Relaxed structures from a DFT study of Fe at the Σ3 (112)[1-10] symmetric tilt grain boundary in fcc Cu

They can include metastable forms and reference structures, such as a clean host or a free molecule. Learned potentials proposed many of the starting structures, and made any amorphous part.

A periodic cell (Cu231Fe, net moment 3 μB), relaxed in r2SCAN with the first 20 atoms held:
232
Lattice="5.0567 6.1932 0 -5.0567 6.1932 0 0 0 42.5377" pbc="T T T"
Cu 0 0.061 0.922
Cu -1.264 4.151 0.874
Cu 1.264 4.15 0.874
Cu -2.528 6.254 0.922
Cu 0 6.254 0.922
Cu 2.528 6.254 0.922
Cu -1.264 10.344 0.874
Cu 1.264 10.344 0.874
Cu -2.529 3.63 40.982
Cu 0 3.63 40.982
Cu 2.529 3.63 40.982
Cu 0 9.823 40.982
Cu -3.793 5.758 41.424
Cu -1.264 5.758 41.424
Cu 1.264 5.758 41.424
Cu 3.793 5.758 41.424
Cu -1.264 1.926 42.401
Cu 1.264 1.926 42.401
Cu -1.264 8.119 42.401
Cu 1.264 8.119 42.401
Cu 0.001 2.328 2.026
Cu -2.527 8.521 2.026
Cu 0.001 8.521 2.026
Cu 2.53 8.521 2.025
Cu -3.791 6.577 2.958
Cu -1.263 6.577 2.958
Cu 1.266 6.577 2.958
Cu 3.794 6.577 2.958
Cu -2.525 4.491 3.242
Cu 0.003 4.491 3.242
Cu 2.531 4.491 3.242
Cu 0.003 10.684 3.242
Cu -1.262 2.527 4.212
Cu 1.267 2.527 4.213
Cu -1.262 8.72 4.212
Cu 1.267 8.72 4.212
Cu 0.001 0.475 5.032
Cu -2.527 6.668 5.032
Cu 0.001 6.668 5.032
Cu 2.53 6.668 5.032
Cu -1.263 4.604 5.561
Cu 1.265 4.604 5.561
Cu -1.263 10.797 5.561
Cu 1.265 10.797 5.561
Cu 0 2.568 6.4
Cu -2.528 8.761 6.401
Cu 0 8.761 6.4
Cu 2.529 8.761 6.4
Cu -3.793 6.689 7.161
Cu -1.265 6.689 7.161
Cu 1.263 6.689 7.16
Cu 3.792 6.689 7.16
Cu -2.531 4.628 7.807
Cu -0.003 4.628 7.807
Cu 2.526 4.628 7.807
Cu -0.002 10.822 7.807
Cu -1.267 2.574 8.587
Cu 1.262 2.574 8.587
Cu -1.267 8.767 8.587
Cu 1.262 8.767 8.587
Cu -0.004 0.506 9.325
Cu -2.532 6.7 9.325
Cu -0.004 6.699 9.325
Cu 2.525 6.699 9.325
Cu -1.269 4.638 10.019
Cu 1.259 4.638 10.018
Cu 3.788 4.638 10.018
Cu 1.26 10.832 10.019
Cu -0.005 2.578 10.776
Cu -2.533 8.772 10.776
Cu -0.005 8.771 10.776
Cu 2.524 8.771 10.776
Cu -3.799 6.708 11.504
Cu -1.27 6.708 11.504
Cu 1.258 6.708 11.504
Cu 3.787 6.708 11.504
Cu -2.535 4.644 12.214
Cu -0.007 4.644 12.213
Cu 2.521 4.645 12.213
Cu -0.007 10.838 12.213
Cu -1.272 2.583 12.97
Cu 1.257 2.583 12.97
Cu -1.272 8.776 12.971
Cu 1.257 8.776 12.97
Cu -0.009 0.521 13.688
Cu -2.537 6.714 13.688
Cu -0.008 6.714 13.688
Cu 2.52 6.714 13.688
Cu -1.273 4.649 14.4
Cu 1.255 4.649 14.399
Cu 3.784 4.649 14.4
Cu 1.255 10.842 14.4
Cu -0.01 2.587 15.176
Cu -2.538 8.781 15.176
Cu -0.009 8.78 15.176
Cu 2.519 8.781 15.177
Cu -3.803 6.723 15.867
Cu -1.275 6.723 15.867
Cu 1.254 6.723 15.868
Cu 3.782 6.723 15.868
Cu -2.54 4.653 16.575
Cu -0.012 4.652 16.576
Cu 2.517 4.653 16.575
Cu -0.011 10.846 16.576
Cu -1.276 2.594 17.405
Cu 1.252 2.594 17.402
Cu -1.275 8.787 17.402
Cu 1.253 8.787 17.405
Cu -0.012 0.542 18.03
Cu -2.541 6.737 18.03
Cu -0.013 6.735 18.03
Cu 2.516 6.737 18.032
Cu -1.278 4.657 18.739
Cu 1.251 4.658 18.735
Cu 3.78 4.658 18.736
Cu 1.252 10.85 18.738
Cu -0.012 2.635 19.707
Cu -2.542 8.832 19.704
Cu -0.015 8.828 19.708
Cu 2.515 8.829 19.711
Cu -3.803 6.697 20.149
Cu -1.279 6.697 20.15
Cu 1.25 6.702 20.15
Cu 3.781 6.702 20.151
Cu -1.276 4.338 21.13
Cu 1.249 4.348 21.124
Cu -1.275 10.541 21.124
Cu 1.25 10.531 21.13
Cu -1.276 2.11 22.129
Cu 1.256 2.115 22.11
Cu -1.287 8.308 22.114
Cu 1.244 8.303 22.129
Cu -2.543 6.196 22.194
Cu -0.017 6.203 22.193
Cu 2.514 6.21 22.188
Cu 5.045 6.203 22.193
Cu -2.544 3.914 23.289
Cu -0.006 3.915 23.29
Cu 2.513 3.944 23.283
Cu -0.025 10.107 23.29
Cu -3.814 5.84 24.221
Cu -1.275 5.842 24.221
Cu 1.248 5.876 24.224
Cu 3.777 5.875 24.224
Cu -0.01 1.758 24.518
Fe -2.545 7.949 24.503
Cu -0.022 7.952 24.521
Cu 2.512 7.957 24.513
Cu -1.278 3.725 25.486
Cu 1.249 3.747 25.485
Cu -1.277 9.94 25.486
Cu 1.249 9.918 25.487
Cu -2.543 5.792 26.299
Cu -0.02 5.8 26.302
Cu 2.514 5.8 26.301
Cu -0.01 11.993 26.302
Cu -1.277 1.664 26.842
Cu 1.254 1.67 26.847
Cu -1.281 7.863 26.848
Cu 1.251 7.857 26.843
Cu -2.541 3.701 27.675
Cu -0.014 3.704 27.673
Cu 2.516 3.708 27.674
Cu -0.012 9.897 27.673
Cu -3.804 5.774 28.434
Cu -1.277 5.774 28.434
Cu 1.25 5.775 28.431
Cu 3.782 5.775 28.431
Cu -0.011 1.643 29.087
Cu -2.539 7.835 29.089
Cu -0.009 7.836 29.087
Cu 2.518 7.834 29.085
Cu -1.274 3.697 29.861
Cu 1.254 3.697 29.86
Cu -1.275 9.89 29.86
Cu 1.254 9.89 29.861
Cu -2.537 5.764 30.6
Cu -0.009 5.764 30.599
Cu 2.519 5.763 30.598
Cu -0.009 11.957 30.599
Cu -1.273 1.632 31.296
Cu 1.256 1.632 31.296
Cu -1.272 7.825 31.296
Cu 1.258 7.825 31.296
Cu -2.536 3.692 32.05
Cu -0.008 3.692 32.05
Cu -0.008 9.885 32.05
Cu 2.521 3.692 32.051
Cu -3.799 5.755 32.78
Cu -1.271 5.754 32.78
Cu 1.258 5.755 32.779
Cu 3.786 5.755 32.779
Cu -0.006 1.625 33.489
Cu -2.534 7.818 33.489
Cu -0.006 7.818 33.489
Cu 2.523 7.818 33.491
Cu -1.27 3.685 34.245
Cu 1.259 3.686 34.245
Cu -1.269 9.879 34.245
Cu 1.259 9.879 34.244
Cu -2.533 5.747 34.964
Cu -0.004 5.747 34.962
Cu 2.524 5.747 34.962
Cu -0.004 11.94 34.962
Cu -1.267 1.619 35.675
Cu 1.261 1.619 35.675
Cu -1.267 7.812 35.675
Cu 1.26 7.812 35.676
Cu -2.531 3.68 36.45
Cu -0.003 3.68 36.451
Cu 2.525 3.68 36.451
Cu -0.003 9.873 36.451
Cu -3.795 5.737 37.142
Cu -1.266 5.737 37.142
Cu 1.262 5.737 37.142
Cu 3.79 5.737 37.142
Cu -2.53 7.807 37.85
Cu -0.001 1.614 37.851
Cu -0.001 7.807 37.851
Cu 2.527 7.807 37.85
Cu -1.265 3.672 38.678
Cu 1.263 3.672 38.678
Cu -1.265 9.865 38.678
Cu 1.264 9.866 38.678
Cu -2.529 5.724 39.305
Cu 0 5.724 39.305
Cu 2.528 5.724 39.305
Cu 0 11.917 39.305
Cu -1.263 1.608 40.012
Cu 1.266 1.608 40.012
Cu -1.263 7.801 40.012
Cu 1.265 7.801 40.012

A periodic cell (Cu231Fe, net moment 3.1 μB), relaxed in r2SCAN with the first 20 atoms held:
232
Lattice="5.0567 6.1932 0 -5.0567 6.1932 0 0 0 42.5377" pbc="T T T"
Cu 0 0.061 0.922
Cu -1.264 4.151 0.874
Cu 1.264 4.15 0.874
Cu -2.528 6.254 0.922
Cu 0 6.254 0.922
Cu 2.528 6.254 0.922
Cu -1.264 10.344 0.874
Cu 1.264 10.344 0.874
Cu -2.529 3.63 40.982
Cu 0 3.63 40.982
Cu 2.529 3.63 40.982
Cu 0 9.823 40.982
Cu -3.793 5.758 41.424
Cu -1.264 5.758 41.424
Cu 1.264 5.758 41.424
Cu 3.793 5.758 41.424
Cu -1.264 1.926 42.401
Cu 1.264 1.926 42.401
Cu -1.264 8.119 42.401
Cu 1.264 8.119 42.401
Cu 0.002 2.329 2.025
Cu -2.527 8.523 2.025
Cu 0.002 8.523 2.025
Cu 2.53 8.523 2.025
Cu -3.791 6.582 2.959
Cu -1.262 6.582 2.959
Cu 1.266 6.582 2.959
Cu 3.794 6.582 2.959
Cu -2.525 4.496 3.237
Cu 0.003 4.497 3.237
Cu 2.532 4.496 3.237
Cu 0.003 10.69 3.238
Cu -1.261 2.536 4.211
Cu 1.267 2.536 4.211
Cu -1.261 8.729 4.212
Cu 1.267 8.729 4.211
Cu 0.002 0.488 5.032
Cu -2.526 6.681 5.032
Cu 0.002 6.681 5.032
Cu 2.53 6.681 5.033
Cu -1.262 4.617 5.557
Cu 1.266 4.617 5.557
Cu -1.263 10.81 5.558
Cu 1.266 10.81 5.557
Cu 0.001 2.583 6.399
Cu -2.527 8.776 6.399
Cu 0.002 8.776 6.399
Cu 2.53 8.776 6.399
Cu -3.792 6.706 7.16
Cu -1.264 6.706 7.16
Cu 1.264 6.706 7.16
Cu 3.793 6.706 7.16
Cu -2.53 4.646 7.803
Cu -0.001 4.646 7.803
Cu 2.527 4.646 7.804
Cu -0.001 10.839 7.804
Cu -1.265 2.593 8.587
Cu 1.263 2.593 8.586
Cu -1.265 8.786 8.585
Cu 1.263 8.786 8.586
Cu -0.002 0.527 9.324
Cu -2.53 6.72 9.324
Cu -0.002 6.72 9.324
Cu 2.526 6.72 9.324
Cu -3.796 4.66 10.016
Cu -1.267 4.66 10.014
Cu 1.261 4.66 10.016
Cu 3.789 4.659 10.016
Cu -0.003 2.601 10.775
Cu -2.531 8.794 10.774
Cu -0.003 8.794 10.774
Cu 2.525 8.794 10.775
Cu -3.796 6.732 11.504
Cu -1.268 6.732 11.505
Cu 1.26 6.732 11.504
Cu 3.788 6.731 11.503
Cu -2.532 4.669 12.209
Cu -0.007 4.669 12.209
Cu 2.522 4.669 12.21
Cu -0.004 10.863 12.21
Cu -1.27 2.607 12.97
Cu 1.259 2.609 12.97
Cu -1.27 8.802 12.968
Cu 1.258 8.802 12.97
Cu -0.006 0.548 13.689
Cu -2.534 6.741 13.689
Cu -0.006 6.741 13.689
Cu 2.522 6.741 13.689
Cu -3.798 4.678 14.393
Cu -1.271 4.675 14.397
Cu 1.255 4.678 14.393
Cu 3.786 4.677 14.391
Cu -0.005 2.617 15.176
Cu -2.535 8.809 15.175
Cu -0.008 8.809 15.175
Cu 2.519 8.811 15.176
Cu -1.272 6.749 15.868
Cu -3.799 6.754 15.87
Cu 1.255 6.753 15.87
Cu 3.785 6.759 15.868
Cu -2.538 4.682 16.573
Cu -0.008 4.682 16.573
Cu 2.525 4.688 16.567
Cu -0.014 10.882 16.566
Cu -1.273 2.628 17.401
Cu 1.263 2.628 17.401
Cu -1.273 8.809 17.407
Cu 1.247 8.821 17.401
Cu -0.007 0.583 18.034
Cu -2.538 6.76 18.038
Cu -0.009 6.76 18.038
Cu 2.517 6.776 18.034
Cu -3.801 4.679 18.734
Cu -1.273 4.68 18.737
Cu 1.255 4.68 18.734
Fe 3.784 4.679 18.776
Cu -0.007 2.662 19.71
Cu -2.539 8.831 19.729
Cu -0.008 8.831 19.729
Cu 2.517 8.855 19.71
Cu -3.809 6.708 20.16
Cu -1.273 6.708 20.162
Cu 1.262 6.708 20.16
Cu 3.783 6.738 20.166
Cu -1.274 4.358 21.13
Cu 1.262 4.357 21.131
Cu 1.248 10.55 21.131
Cu -1.274 10.549 21.162
Cu -1.277 2.136 22.134
Cu 1.252 2.128 22.132
Cu -1.277 8.316 22.141
Cu 1.252 8.321 22.132
Cu -0.012 0.028 22.207
Cu -2.541 6.215 22.202
Cu -0.008 6.215 22.202
Cu 2.519 6.221 22.207
Cu -2.542 3.945 23.293
Cu -0.011 3.946 23.293
Cu 2.513 3.941 23.305
Cu -0.009 10.134 23.305
Cu -3.805 5.879 24.239
Cu -1.277 5.88 24.237
Cu 1.252 5.879 24.24
Cu 3.78 5.878 24.241
Cu -0.014 1.774 24.497
Cu -2.543 7.965 24.503
Cu -0.013 7.965 24.503
Cu 2.515 7.967 24.497
Cu -1.278 3.73 25.48
Cu 1.248 3.728 25.486
Cu -1.278 9.921 25.487
Cu 1.253 9.921 25.486
Cu -2.541 5.778 26.309
Cu -0.013 5.778 26.309
Cu 2.516 5.777 26.311
Cu -0.012 11.97 26.311
Cu 1.252 1.65 26.828
Cu -1.276 1.651 26.825
Cu -1.276 7.844 26.829
Cu 1.253 7.843 26.828
Cu -2.538 3.684 27.673
Cu -0.013 3.685 27.673
Cu 2.516 3.684 27.673
Cu -0.011 9.878 27.673
Cu -3.803 5.757 28.436
Cu -1.274 5.758 28.435
Cu 1.254 5.757 28.436
Cu 3.782 5.758 28.436
Cu -0.009 1.626 29.077
Cu -2.538 7.819 29.077
Cu -0.008 7.819 29.078
Cu 2.52 7.819 29.077
Cu -1.273 3.681 29.861
Cu 1.255 3.68 29.86
Cu -1.273 9.874 29.859
Cu 1.256 9.874 29.86
Cu -2.536 5.749 30.598
Cu -0.008 5.749 30.598
Cu 2.521 5.749 30.599
Cu -0.008 11.942 30.599
Cu -1.27 1.618 31.29
Cu 1.258 1.617 31.291
Cu -1.27 7.811 31.29
Cu 1.258 7.811 31.291
Cu -2.535 3.678 32.049
Cu -0.006 3.678 32.049
Cu 2.522 3.678 32.048
Cu -0.006 9.871 32.048
Cu -3.798 5.742 32.778
Cu -1.27 5.742 32.778
Cu 1.259 5.742 32.778
Cu 3.787 5.743 32.778
Cu -0.004 1.614 33.486
Cu -2.533 7.807 33.486
Cu -0.004 7.807 33.486
Cu 2.524 7.807 33.486
Cu -1.268 3.675 34.243
Cu 1.26 3.675 34.243
Cu -1.268 9.869 34.243
Cu 1.26 9.868 34.243
Cu -2.532 5.738 34.962
Cu -0.003 5.738 34.962
Cu 2.525 5.738 34.961
Cu -0.003 11.931 34.961
Cu -1.266 1.611 35.674
Cu 1.262 1.611 35.673
Cu -1.267 7.804 35.673
Cu 1.262 7.804 35.673
Cu -2.531 3.673 36.449
Cu -0.002 3.673 36.449
Cu 2.527 3.673 36.449
Cu -0.002 9.866 36.449
Cu -3.794 5.731 37.141
Cu -1.266 5.731 37.141
Cu 1.263 5.731 37.141
Cu 3.791 5.731 37.141
Cu 0 1.609 37.849
Cu -2.529 7.802 37.849
Cu 0 7.802 37.849
Cu 2.528 7.802 37.849
Cu -1.264 3.669 38.677
Cu 1.264 3.669 38.677
Cu -1.264 9.862 38.677
Cu 1.264 9.862 38.677
Cu -2.528 5.721 39.305
Cu 0 5.721 39.305
Cu 2.529 5.721 39.305
Cu 0 11.914 39.305
Cu -1.263 1.607 40.011
Cu 1.266 1.607 40.011
Cu -1.262 7.8 40.011
Cu 1.266 7.8 40.011

A periodic cell (Cu231Fe, net moment 3.1 μB), relaxed in r2SCAN with the first 20 atoms held:
232
Lattice="5.0567 6.1932 0 -5.0567 6.1932 0 0 0 42.5377" pbc="T T T"
Cu 0 0.061 0.922
Cu -1.264 4.151 0.874
Cu 1.264 4.15 0.874
Cu -2.528 6.254 0.922
Cu 0 6.254 0.922
Cu 2.528 6.254 0.922
Cu -1.264 10.344 0.874
Cu 1.264 10.344 0.874
Cu -2.529 3.63 40.982
Cu 0 3.63 40.982
Cu 2.529 3.63 40.982
Cu 0 9.823 40.982
Cu -3.793 5.758 41.424
Cu -1.264 5.758 41.424
Cu 1.264 5.758 41.424
Cu 3.793 5.758 41.424
Cu -1.264 1.926 42.401
Cu 1.264 1.926 42.401
Cu -1.264 8.119 42.401
Cu 1.264 8.119 42.401
Cu 0.002 2.33 2.025
Cu -2.527 8.523 2.025
Cu 0.002 8.523 2.025
Cu 2.53 8.523 2.025
Cu -3.791 6.582 2.959
Cu -1.262 6.582 2.959
Cu 1.266 6.582 2.959
Cu 3.794 6.582 2.959
Cu -2.525 4.497 3.237
Cu 0.003 4.497 3.237
Cu 2.532 4.497 3.237
Cu 0.003 10.69 3.237
Cu -1.261 2.537 4.211
Cu 1.267 2.537 4.211
Cu -1.261 8.73 4.211
Cu 1.267 8.731 4.211
Cu 0.002 0.489 5.032
Cu -2.527 6.683 5.032
Cu 0.002 6.682 5.032
Cu 2.53 6.682 5.032
Cu -1.263 4.618 5.556
Cu 1.266 4.618 5.557
Cu -1.263 10.811 5.557
Cu 1.265 10.811 5.557
Cu 0.001 2.585 6.398
Cu -2.527 8.778 6.399
Cu 0.001 8.778 6.399
Cu 2.53 8.778 6.399
Cu -3.793 6.708 7.16
Cu -1.264 6.708 7.159
Cu 1.264 6.708 7.16
Cu 3.792 6.708 7.16
Cu -2.53 4.648 7.803
Cu -0.001 4.648 7.803
Cu 2.527 4.648 7.804
Cu -0.002 10.841 7.804
Cu -1.266 2.595 8.585
Cu 1.262 2.596 8.585
Cu -1.266 8.789 8.585
Cu 1.263 8.789 8.585
Cu -0.003 0.529 9.323
Cu -2.531 6.722 9.323
Cu -0.003 6.722 9.323
Cu 2.526 6.722 9.323
Cu -3.796 4.663 10.016
Cu -1.268 4.662 10.014
Cu 1.26 4.662 10.016
Cu 3.789 4.662 10.016
Cu -0.004 2.604 10.774
Cu -2.533 8.797 10.773
Cu -0.003 8.797 10.773
Cu 2.525 8.797 10.774
Cu -3.797 6.735 11.503
Cu -1.269 6.734 11.503
Cu 1.26 6.735 11.503
Cu 3.788 6.735 11.503
Cu -2.533 4.672 12.21
Cu -0.007 4.672 12.209
Cu 2.522 4.672 12.21
Cu -0.005 10.866 12.21
Cu -1.27 2.612 12.969
Cu 1.257 2.613 12.968
Cu -1.27 8.805 12.966
Cu 1.259 8.806 12.969
Cu -0.006 0.551 13.687
Cu -2.535 6.745 13.686
Cu -0.007 6.745 13.686
Cu 2.521 6.745 13.687
Cu -3.797 4.681 14.395
Cu -1.272 4.681 14.398
Cu 1.253 4.681 14.394
Cu 3.785 4.68 14.394
Cu -0.009 2.62 15.176
Cu -2.537 8.814 15.171
Cu -0.007 8.814 15.171
Cu 2.522 8.813 15.176
Cu -3.8 6.759 15.867
Cu -1.273 6.757 15.866
Cu 1.254 6.759 15.867
Cu 3.784 6.756 15.869
Cu -2.538 4.688 16.576
Cu -0.01 4.688 16.576
Cu 2.514 4.689 16.563
Cu -0.004 10.882 16.563
Cu -1.274 2.635 17.408
Cu 1.254 2.631 17.399
Cu -1.274 8.822 17.392
Cu 1.255 8.824 17.4
Cu -0.008 0.587 18.032
Cu -2.539 6.769 18.033
Cu -0.01 6.77 18.033
Cu 2.516 6.78 18.032
Cu -3.81 4.695 18.74
Cu -1.275 4.699 18.741
Cu 1.26 4.696 18.739
Cu 3.781 4.706 18.704
Cu -0.008 2.683 19.709
Cu -2.539 8.856 19.692
Cu -0.01 8.855 19.691
Cu 2.515 8.876 19.709
Cu -3.806 6.734 20.159
Cu -1.274 6.733 20.161
Cu 1.257 6.734 20.159
Cu 3.783 6.751 20.151
Cu -1.273 4.388 21.132
Cu 1.256 4.386 21.135
Fe -1.272 10.585 21.095
Cu 1.255 10.578 21.135
Cu -1.277 2.162 22.114
Cu 1.259 2.159 22.115
Cu -1.277 8.341 22.13
Cu 1.244 8.352 22.115
Cu -0.012 0.064 22.218
Cu -2.542 6.241 22.209
Cu -0.008 6.241 22.209
Cu 2.519 6.256 22.218
Cu -2.541 3.958 23.294
Cu -0.012 3.958 23.294
Cu 2.519 3.962 23.3
Cu -0.015 10.155 23.301
Cu -3.805 5.888 24.245
Cu -1.277 5.889 24.242
Cu 1.251 5.888 24.245
Cu 3.78 5.892 24.25
Cu -0.012 1.787 24.487
Cu -2.544 7.977 24.492
Cu -0.012 7.977 24.493
Cu 2.513 7.98 24.487
Cu -1.278 3.735 25.48
Cu 1.249 3.736 25.486
Cu -1.278 9.926 25.487
Cu 1.252 9.93 25.486
Cu -2.54 5.78 26.313
Cu -0.013 5.78 26.313
Cu 2.515 5.779 26.315
Cu -0.012 11.973 26.315
Cu -1.276 1.653 26.818
Cu 1.252 1.653 26.821
Cu -1.276 7.846 26.823
Cu 1.253 7.846 26.821
Cu -2.538 3.685 27.673
Cu -0.013 3.685 27.673
Cu 2.516 3.684 27.673
Cu -0.011 9.877 27.673
Cu -3.802 5.758 28.437
Cu -1.275 5.757 28.436
Cu 1.253 5.758 28.437
Cu 3.782 5.757 28.437
Cu -0.009 1.626 29.073
Cu -2.537 7.819 29.075
Cu -0.009 7.819 29.075
Cu 2.52 7.819 29.073
Cu -1.273 3.68 29.861
Cu 1.255 3.68 29.859
Cu -1.273 9.873 29.86
Cu 1.256 9.873 29.859
Cu -2.536 5.749 30.599
Cu -0.008 5.749 30.599
Cu 2.52 5.749 30.598
Cu -0.008 11.942 30.598
Cu -1.271 1.617 31.288
Cu 1.257 1.617 31.288
Cu -1.271 7.811 31.29
Cu 1.258 7.811 31.288
Cu -2.535 3.678 32.049
Cu -0.006 3.678 32.049
Cu 2.521 3.678 32.048
Cu -0.006 9.871 32.048
Cu -3.798 5.743 32.778
Cu -1.27 5.742 32.779
Cu 1.259 5.742 32.778
Cu 3.787 5.742 32.778
Cu -0.005 1.614 33.486
Cu -2.533 7.807 33.485
Cu -0.004 7.807 33.485
Cu 2.524 7.807 33.485
Cu -1.269 3.675 34.243
Cu 1.26 3.675 34.243
Cu -1.268 9.868 34.243
Cu 1.26 9.868 34.243
Cu -2.532 5.738 34.961
Cu -0.003 5.738 34.961
Cu 2.525 5.738 34.961
Cu -0.003 11.931 34.961
Cu -1.267 1.611 35.673
Cu 1.262 1.611 35.673
Cu -1.267 7.804 35.672
Cu 1.262 7.804 35.673
Cu -2.531 3.673 36.449
Cu -0.002 3.673 36.449
Cu 2.526 3.673 36.449
Cu -0.003 9.866 36.449
Cu -3.794 5.731 37.141
Cu -1.266 5.731 37.141
Cu 1.263 5.731 37.141
Cu 3.791 5.731 37.141
Cu -0.001 1.609 37.849
Cu -2.529 7.802 37.849
Cu -0.001 7.802 37.849
Cu 2.528 7.802 37.849
Cu -1.265 3.669 38.677
Cu 1.264 3.669 38.677
Cu -1.264 9.862 38.677
Cu 1.264 9.862 38.677
Cu -2.528 5.721 39.305
Cu 0 5.721 39.305
Cu 2.529 5.721 39.305
Cu 0 11.914 39.304
Cu -1.263 1.607 40.012
Cu 1.266 1.607 40.011
Cu -1.263 7.8 40.011
Cu 1.266 7.8 40.011
